{"formula": "Al3AsSb2", "sg": "I-4m2", "case": "-2.4% biaxial strain in the (001) plane", "xc": "r2SCAN", "energy relative to the unstrained cell [meV/atom]": 9.966, "mean in-plane stress, positive in tension [GPa]": -2.513}
{"formula": "Br₆CaLaNa", "sg": "P3", "case": "-2.25% biaxial strain parallel to (112̄0)", "xc": "r2SCAN", "energy relative to the unstrained cell [meV/atom]": 4.577, "mean in-plane stress, positive in tension [GPa]": -1.142}
{"formula": "NaCuHgSnSe4", "sg": "I-4", "case": "-2.4% biaxial strain in the (110) plane", "xc": "r2SCAN", "energy relative to the unstrained cell [meV/atom]": 7.551, "mean in-plane stress, positive in tension [GPa]": -1.820}
{"formula": "chalcopyrite BCuSe₂", "case": "-1.5% biaxial strain parallel to (100)", "xc": "LDA", "energy relative to the unstrained cell [meV/atom]": 3.649, "mean in-plane stress, positive in tension [GPa]": -2.402}
{"formula": "AlAsGa₂P₂", "sg": "I4̄m2", "case": "-0.75% biaxial strain parallel to (001)", "xc": "PET-OMAD-S (machine-learned potential)", "energy relative to the unstrained cell [meV/atom]": 0.842, "mean in-plane stress, positive in tension [GPa]": -0.863}
{"formula": "Al₂GaP₂Sb", "sg": "I4̄m2", "case": "-2.4% [001] uniaxial strain", "xc": "vdW-DF-cx", "energy relative to the unstrained cell [meV/atom]": 2.982, "uniaxial stress, positive in tension [GPa]": -1.641}
{"formula": "AgBrCl₃Ga", "sg": "P1", "case": "uniaxial strain ∥ [100]: +2%, transverse dimensions constant", "xc": "r2SCAN", "energy relative to the unstrained cell [meV/atom]": 0.392, "uniaxial stress, positive in tension [GPa]": 0.197}
{"formula": "HgCd4SeTe4", "sg": "R3m", "case": "+1.5% biaxial strain in the (0001) plane", "xc": "SevenNet-l3i5 (machine-learned potential)", "energy relative to the unstrained cell [meV/atom]": 3.139, "mean in-plane stress, positive in tension [GPa]": 0.935}
{"formula": "anticotunnite Li₂O", "case": "-2.4% biaxial strain parallel to (001)", "xc": "vdW-DF2", "energy relative to the unstrained cell [meV/atom]": 5.424, "mean in-plane stress, positive in tension [GPa]": -4.430}
{"formula": "IK₂O₆Y", "sg": "Fm3̄m", "case": "+3% biaxial strain parallel to (001)", "xc": "LDA", "energy relative to the unstrained cell [meV/atom]": 22.51, "mean in-plane stress, positive in tension [GPa]": 8.012}
{"formula": "Si", "sg": "Ia-3", "case": "+0.5% biaxial strain in the (111) plane", "xc": "HSEsol", "energy relative to the unstrained cell [meV/atom]": 0.537, "mean in-plane stress, positive in tension [GPa]": 1.035}
{"formula": "rock-salt CaO", "sg": "Fm-3m", "case": "+5.4% shear strain between [110] and [001]", "xc": "PBEsol", "energy relative to the unstrained cell [meV/atom]": 9.535, "shear stress [GPa]": 4.180}
{"formula": "hexagonal BaBr₂", "sg": "P6̄2m", "case": "+1.5% [11̄00] uniaxial strain", "xc": "LDA", "energy relative to the unstrained cell [meV/atom]": 0.774, "uniaxial stress, positive in tension [GPa]": 0.538}
{"formula": "orthorhombic S₂Si", "case": "-1.5% [100] uniaxial strain", "xc": "PBEsol+D3(BJ)", "remark": "doubtful: it relaxed to a cell whose proportions differ from the given one's by over 8%", "energy relative to the unstrained cell [meV/atom]": 0.128, "uniaxial stress, positive in tension [GPa]": -0.073}
{"formula": "CMn₃Zn", "sg": "Pm3̄m", "case": "-2.4% biaxial strain parallel to (110)", "xc": "MACE-MPA-0 (machine-learned potential)", "energy relative to the unstrained cell [meV/atom]": 11.69, "mean in-plane stress, positive in tension [GPa]": -6.687}
{"formula": "GaN₄PZn₂", "sg": "I4̄", "case": "+1% biaxial strain parallel to (001)", "xc": "PBEsol", "energy relative to the unstrained cell [meV/atom]": 1.610, "mean in-plane stress, positive in tension [GPa]": 2.420}